Computed values

LDA on r2SCAN+rVV10 geometries gives a slab model of the orthorhombic Pca21 ZrO2 (111) surface (free-standing, 6 cation layers) (polar axis c, 1 OH⁻ on the positive face and 1 H⁺ on the negative face, with 2 Y for Zr and 1 O vacancy per 46 Å² cell, dopants in the outermost cation layer at the positive face) (remark: the same calculation in r2SCAN+rVV10 missed its lab check; includes a lasting rearrangement of the host) an yttrium segregation energy with respect to the slab center (negative values favor segregation) of -0.952 eV per Y.
r2SCAN on r2SCAN+rVV10 geometries predicts that an m-HfO2 (-111) slab in vacuum (P21/c, 6 cation layers) (bare 2×1 supercell of 87 Å² with 2 Y substituting for Hf and 1 O vacancy, dopants in cation layer 2 from the surface) (remark: the same calculation in r2SCAN+rVV10 missed its lab check; includes a move of the O vacancy to the surface) has an yttrium segregation energy with respect to the slab center (negative values favor segregation) of -0.259 eV per Y.
LDA on r2SCAN+rVV10 geometries gives a freestanding Hf0.5Zr0.5O2 membrane with (101) faces and 6 cation layers, derived from the tetragonal P42/nmc polymorph (indexed on a 3.6 × 3.6 × 5.2 Å cell, Hf and Zr in alternate planes, with 2 H2O taken up on each face, doped with 2 Y for Hf and 1 O vacancy per 45 Å² cell, dopants in the second cation layer at the face with the higher vacuum level before doping) (remark: the same calculation in r2SCAN+rVV10 missed its lab check) an yttrium segregation energy with respect to the slab center (negative values favor segregation) of -0.048 eV per Y.